Simulation summary

MgCl2/SbI3 van der Waals heterostructure by r2SCAN+rVV10 with HSE06 band edges -> CBO (top layer relative to the bottom layer) 2.27 eV
LaOBr on phosphorene by r2SCAN+rVV10 with HSE06 band edges -> CBO (top layer relative to the bottom layer) 1.45 eV
PtSeTe/WSeTe van der Waals heterostructure by r2SCAN+rVV10 with HSE06 band edges -> CBO (top layer relative to the bottom layer) -0.434 eV
GeI2/WTeSe van der Waals heterostructure by r2SCAN+rVV10 with HSE06 band edges -> CBO (top layer relative to the bottom layer) 0.300 eV
BiOI on ZrSe2 by r2SCAN+rVV10 with HSE06 band edges -> CBO (top layer relative to the bottom layer) 0.0954 eV
PtTeSe/MoSe2 van der Waals heterostructure by r2SCAN+rVV10 with HSE06 band edges -> CBO (top layer relative to the bottom layer) -0.623 eV
GaS/WS2 van der Waals heterostructure by r2SCAN+rVV10 with HSE06 band edges -> CBO (top layer relative to the bottom layer) 0.289 eV
LaOCl/BiClTe van der Waals heterostructure by r2SCAN+rVV10 with HSE06 band edges -> CBO (top layer relative to the bottom layer) 2.26 eV
ZrSSe/PtSeTe van der Waals heterostructure by r2SCAN+rVV10 with HSE06 band edges (remark: unreliable, as it has next to no gap) -> CBO (top layer relative to the bottom layer) -0.967 eV
HfSSe/Mo0.75W0.25S2 van der Waals heterostructure by r2SCAN+rVV10 with HSE06 band edges -> CBO (top layer relative to the bottom layer) -0.690 eV
SnS/GeBi2Te4 van der Waals heterostructure by r2SCAN+rVV10 with HSE06 band edges -> CBO (top layer relative to the bottom layer) 1.65 eV
YOBr/SnS2 van der Waals heterostructure by r2SCAN+rVV10 with HSE06 band edges -> CBO (top layer relative to the bottom layer) 2.79 eV